Simulation summary

1. amorphous Ta2O5 with 4.7 OH per nm², reaction [C2H5O]* + HfCl4 → Cl* + [C2H5O]HfCl3 at a full inhibitor layer of ethanol (bound by EtOH + OH* → C2H5O* + H2O; 4.7 per nm²), 1.27 nm² cell, gas at 10 Pa: transition-state theory on optB88-vdW//r²SCAN+rVV10 (remark: not checked against measurements; from a constrained structure, not a true saddle; one patch of a glass that a learned potential made; the products lie above the transition state; the slab has a lower form; the top may be a constrained point on the way into the layer; with estimated vibrations) E_a(from adsorbed state, 250 °C) in the Arrhenius rate law 0.24 eV, log10 of the rate constant from the adsorbed state in s⁻¹ at 250 °C 9.8, log10 of the reaction probability at 250 °C -2.2
2. gas-phase dissociation IrMe(CO) → Ir(CO) + CH3: r²SCAN-D4//ωB97X-D3(BJ) (remark: not checked against measurements) bond strength (BDE, 0 K) 2.36 eV
3. w-aluminum nitride, N vacancy (V_N), net magnetization 0 μB (q = -1), 1 μB (q = -2): HISS (remark: the spin is unsure; a lower electronic state was found; such values missed their lab check) ΔE_rel at q = -1, initial geometry q = -2 1.09 eV, dimensionless Huang–Rhys coupling constant S for the defect relaxing in charge state -1 from its charge -2 geometry 27, effective phonon energy at charge -1, -1/-2 configuration coordinate 36 meV, ΔE_rel at q = -2, initial geometry q = -1 1.00 eV, dimensionless Huang–Rhys coupling constant S for the defect relaxing in charge state -2 from its charge -1 geometry 25, effective phonon energy at charge -2, -1/-2 configuration coordinate 35 meV
4. low-cristobalite SiO2(101) carrying 4.9 single silanol (≡Si–OH) sites per nm², etch step (*O)3Si(SH) + HF(g) + H2O(g) → (*O)2SiF(SH) + *OH + H2O(g) (HF breaking the Si-O back bond, with H2O as the proton's relay), simulation box with 1.63 nm² in-plane area: RPBE//r²SCAN+rVV10 (remark: r2SCAN+rVV10 missed its lab check on barriers; a better way to the gas may need less) overall barrier height (greatest energy of any state above any preceding one, desorption steps included) 1.81 eV